crystal	system	theory	hole eff. mass (directional harmonic avg.) [m_e]	E_strained − E_unstrained [meV per atom]	mean in-plane stress σ∥ (positive = tensile) [GPa]
polar orthorhombic zirconium(IV) oxide	+2% biaxial strain in the (001) plane	LAK	2.106	9.129	6.190